orthorhombic TiOF₂ (space group No. 20); r2SCAN shifted to the HSE06 gap; index of refraction for a-polarized light (589 nm): 1.88; index of refraction along b at a wavelength of 589 nm: 1.89; n_c(589 nm): 2.02
tetragonal Ag₂Cu₂O₃ (space group No. 141); r2SCAN shifted to the HSE06 gap; RI at 589 nm (polarization ⊥ c): 2.87; n_c(589 nm): 2.90
T′-La2CuO4 (space group I4/mmm); r2SCAN shifted to the HSE06 gap; RI at 589 nm (polarization ⊥ c): 2.68; n_c(589 nm): 2.02
triclinic C₂₆H₂₆Cd₂N₄O₁₀ (space group No. 2); r2SCAN+rVV10 shifted to the HSE06 gap; n(589 nm) at 49° from the a axis: 1.61; principal refractive index at 589 nm (31° from b): 1.80; index of refraction at 589 nm for light polarized 40° from the c-axis: 1.88
La5AcN6 (space group C2/m); r2SCAN shifted to the HSE06 gap; n (λ = 589 nm, E nearly ⊥ bc): 2.63; index of refraction along b at a wavelength of 589 nm: 2.64; index of refraction at 589 nm for light polarized 3° from the c-axis: 2.65
Ca2NAt (space group P63/mmc); r2SCAN shifted to the HSE06 gap+SOC; RI at 589 nm (polarization ⊥ c): 2.57; n_c(589 nm): 2.68
monoclinic HgSbI (space group No. 12); r2SCAN+rVV10 shifted to the HSE06 gap; index of refraction for a-polarized light (589 nm): 3.04; index of refraction along b at a wavelength of 589 nm: 3.77; refractive index n for 589 nm light polarised normal to (001): 4.10
Li2MnS2 (space group Ibam); r2SCAN shifted to the HSE06 gap; index of refraction for a-polarized light (589 nm): 2.27; index of refraction along b at a wavelength of 589 nm: 2.13; n_c(589 nm): 2.37
PtVO4 (space group I41md); r2SCAN shifted to the HSE06 gap; RI at 589 nm (polarization ⊥ c): 3.19; n_c(589 nm): 3.35
orthorhombic K₄IBr₂Cl (space group No. 74); r2SCAN+rVV10 shifted to the HSE06 gap; index of refraction for a-polarized light (589 nm): 1.66; index of refraction along b at a wavelength of 589 nm: 1.66; n_c(589 nm): 1.65
rhombohedral RbK₂Cu₃P₂ (space group No. 166); r2SCAN shifted to the HSE06 gap; RI at 589 nm (polarization ⊥ c): 3.44; n_c(589 nm): 2.70
tetragonal LiCd₂GaS₄ (space group No. 121); r2SCAN shifted to the HSE06 gap; RI at 589 nm (polarization ⊥ c): 2.31; n_c(589 nm): 2.33